Computed values

α-Al2O3 [R-3c, rhombohedral], calcium-hafnium pair (Ca_Al–Hf_Al), charge 0, atom: O with 2 Al at 1.84 to 1.86 Å, 1 Hf at 2.06 Å and 1 Ca at 2.36 Å, 2.1 Å from the defect / r2SCAN / Bader charge of O (ground state): -1.53 e / change in the Bader charge of O (from the perfect crystal): 0.14 e